Computed values

[r2SCAN] RhMnYGe2 (space group I-4m2): single-crystal elastic constant C11 = 195 GPa, single-crystal elastic constant C12 = 80.2 GPa, single-crystal elastic constant C13 = 82.4 GPa, single-crystal elastic constant C33 = 207 GPa, single-crystal elastic constant C44 = 70.4 GPa, single-crystal elastic constant C66 = 69.0 GPa
[r2SCAN] cubic CdO2 (space group Pa-3): single-crystal elastic constant C11 = 188 GPa, single-crystal elastic constant C12 = 95.6 GPa, single-crystal elastic constant C44 = 35.3 GPa
[r2SCAN+rVV10] C6H11Cd2Cl5N2O3 (space group P-1): single-crystal elastic constant C11 = 35.5 GPa, single-crystal elastic constant C12 = 13.8 GPa, single-crystal elastic constant C13 = 8.8 GPa, single-crystal elastic constant C22 = 36.6 GPa, single-crystal elastic constant C23 = 11.9 GPa, single-crystal elastic constant C33 = 30.5 GPa
[r2SCAN] YPtSi2 (space group Cmcm): single-crystal elastic constant C11 = 185 GPa, single-crystal elastic constant C12 = 120 GPa, single-crystal elastic constant C13 = 74.2 GPa, single-crystal elastic constant C22 = 209 GPa, single-crystal elastic constant C23 = 129 GPa, single-crystal elastic constant C33 = 211 GPa
[r2SCAN] AlV3C (space group Pnma) (remark: elastically unstable): single-crystal elastic constant C11 = 241 GPa, single-crystal elastic constant C12 = 154 GPa, single-crystal elastic constant C13 = 82.2 GPa, single-crystal elastic constant C22 = 299 GPa, single-crystal elastic constant C23 = 129 GPa, single-crystal elastic constant C33 = 314 GPa
[r2SCAN] CaYCu2Ge2 (space group P-3m1): single-crystal elastic constant C11 = 162 GPa, single-crystal elastic constant C12 = 57.9 GPa, single-crystal elastic constant C13 = 56.2 GPa, single-crystal elastic constant C33 = 71.0 GPa, single-crystal elastic constant C44 = 45.8 GPa, single-crystal elastic constant C14 = -0.2 GPa
[r2SCAN+U+rVV10] Mn2Sb3O5I3 (space group P-1): single-crystal elastic constant C45 = 1.9 GPa, single-crystal elastic constant C46 = 0.5 GPa, single-crystal elastic constant C56 = -0.7 GPa
[r2SCAN] Zn2Ru2La2C (space group C2/m): single-crystal elastic constant C11 = 142 GPa, single-crystal elastic constant C12 = 58.9 GPa, single-crystal elastic constant C13 = 55.2 GPa, single-crystal elastic constant C22 = 127 GPa, single-crystal elastic constant C23 = 78.3 GPa, single-crystal elastic constant C33 = 115 GPa
[r2SCAN+U] V2AuO6 (space group P-1): single-crystal elastic constant C11 = 189 GPa, single-crystal elastic constant C12 = 24.1 GPa, single-crystal elastic constant C13 = 57.8 GPa, single-crystal elastic constant C22 = 64.6 GPa, single-crystal elastic constant C23 = 32.7 GPa, single-crystal elastic constant C33 = 84.4 GPa
[r2SCAN] AlCuGe2S6 (space group C2/c): single-crystal elastic constant C46 = 5.2 GPa
[r2SCAN+rVV10] GaSr3Na3As4 (space group P63mc): single-crystal elastic constant C11 = 69.4 GPa, single-crystal elastic constant C12 = 23.4 GPa, single-crystal elastic constant C13 = 19.7 GPa, single-crystal elastic constant C33 = 75.7 GPa, single-crystal elastic constant C44 = 23.7 GPa
[r2SCAN] Zn5Au4La2 (space group Fmmm): single-crystal elastic constant C11 = 146 GPa, single-crystal elastic constant C12 = 75.9 GPa, single-crystal elastic constant C13 = 76.4 GPa, single-crystal elastic constant C22 = 129 GPa, single-crystal elastic constant C23 = 72.4 GPa, single-crystal elastic constant C33 = 152 GPa